Calculated properties

| compound | symmetry | system | theory | remark | result | experiment |
|---|---|---|---|---|---|---|
| Mg3CTe | Pm-3m | - | DFT (PBEsol) | - | cell parameter a 4.460 Å; mass density 3.978 g/cm3; average distance from each atom to its closest neighbor 2.415 Å; shortest center-to-vertex distance in the Te coordination polyhedron 3.154 Å; maximum first-shell Te–neighbour separation r_max 3.154 Å | - |
| ordered Hf0.25Zr0.25Ti0.5O2 | C222 | uniaxial [001] strain of -1.6% | DFT (PBEsol) | - | cell parameter a 5.534 Å; lattice parameter b 10.14 Å; cell parameter along the c axis 5.404 Å; mass density 5.404 g/cm3; average distance from each atom to its closest neighbor 1.978 Å; shortest center-to-vertex distance in the Zr coordination polyhedron 2.022 Å | - |
| Li2N2S3O3 | C2 | - | DFT-LDA | - | cell parameter a 9.207 Å; lattice parameter b 5.114 Å; cell parameter along the c axis 6.200 Å; mass density 2.459 g/cm3; average distance from each atom to its closest neighbor 1.530 Å; interaxial angle β in the conventional cell 120.6 ° | - |
| ordered Sn0.375Ge0.625 | P3m1 | at p = 2 GPa | DFT (PBE) | - | cell parameter a 4.231 Å; cell parameter along the c axis 14.12 Å; mass density 5.457 g/cm3; average distance from each atom to its closest neighbor 2.567 Å; shortest center-to-vertex distance in the Ge coordination polyhedron 2.474 Å; maximum first-shell Ge–neighbour separation r_max 2.662 Å | - |
| FeNiBP | Pm | at p = 8 GPa | DFT (PBEsol) | - | cell parameter a 4.065 Å; lattice parameter b 3.199 Å; cell parameter along the c axis 5.636 Å; mass density 7.090 g/cm3; average distance from each atom to its closest neighbor 2.036 Å; shortest center-to-vertex distance in the P coordination polyhedron 1.963 Å | - |
| ilmenite-type LiAsO3 | - | +0.8% equibiaxial strain in (0001) | DFT (PBEsol) | - | cell parameter a 4.885 Å; cell parameter along the c axis 14.19 Å; mass density 4.411 g/cm3; average distance from each atom to its closest neighbor 1.879 Å; shortest center-to-vertex distance in the As coordination polyhedron 1.846 Å; maximum first-shell As–neighbour separation r_max 1.876 Å | unstrained LiAsO3 (C2/c): density 3.66 g/cm³ (single crystal, pycnometry); unstrained LiAsO3 (trigonal, R-3): a = 4.808, c = 14.21 Å |
| MgCdZnO3 | Cm | - | DFT (PBE) | - | cell parameter a 12.27 Å; lattice parameter b 3.392 Å; cell parameter along the c axis 8.154 Å; mass density 5.041 g/cm3; average distance from each atom to its closest neighbor 2.030 Å; interaxial angle β in the conventional cell 103.8 ° | - |
| ordered Sn0.2Si0.8C | P3m1 | at p = 3 GPa | DFT (PBE) | - | cell parameter a 3.176 Å; cell parameter along the c axis 13.07 Å; mass density 4.231 g/cm3; average distance from each atom to its closest neighbor 1.900 Å; shortest center-to-vertex distance in the Si coordination polyhedron 1.847 Å; maximum first-shell Si–neighbour separation r_max 1.935 Å | - |
| Sn2ScTaO6 | Fm-3m | at p = 20 GPa | r2SCAN meta-GGA | - | cell parameter a 7.865 Å; mass density 7.635 g/cm3; average distance from each atom to its closest neighbor 2.110 Å; shortest center-to-vertex distance in the O coordination polyhedron 1.935 Å; maximum first-shell O–neighbour separation r_max 1.998 Å; ΔV/V -8.979 % | - |
| AlGaP2 | P-4m2 | -1.5% uniaxial strain along [110] | DFT (PBE) | - | cell parameter a 3.878 Å; cell parameter along the c axis 5.526 Å; mass density 3.170 g/cm3; average distance from each atom to its closest neighbor 2.379 Å; shortest center-to-vertex distance in the Al coordination polyhedron 2.378 Å; maximum first-shell Al–neighbour separation r_max 2.378 Å | - |
| BiRuFe2O6 | R3 | +1% equibiaxial strain in (0001) | DFT (PBEsol) | doubtful | cell parameter a 5.337 Å; cell parameter along the c axis 13.80 Å; mass density 7.577 g/cm3; average distance from each atom to its closest neighbor 1.982 Å; shortest center-to-vertex distance in the Fe coordination polyhedron 1.928 Å; maximum first-shell Fe–neighbour separation r_max 2.155 Å | - |
| Ba3VIr2O9 | P63/mmc | - | PBE+U | - | cell parameter a 5.724 Å; cell parameter along the c axis 14.37 Å | - |